First-principles data

Co2 Li2 O11 P3 (Cm) by r2SCAN+U => E$_{f}$ -2.22 eV/atom
SbAsO4 (P21/m) by r2SCAN+D4 => E$_{f}$ -1.41 eV/atom